Computed values

formula	case	functional	remark	lattice thermal conductivity at 300 K (with only the defect's force-constant change, as if it had no mass) [W/(m K)]
zinc-blende Ge0.5Si0.5	Fe at an interstitial site, ordered host lattice, charge-neutral defect with 2 unpaired electron spins, N_defect = 1 x 10^20 cm^-3	HSE06 (partly with r2SCAN force constants) + T-matrix and Boltzmann transport	the same calculation in r2SCAN missed its lab check; leaves out scattering by the defect's spin or reorientation; from a small supercell, whose images affect the defect strongly; the real, disordered material conducts heat much less well	99.4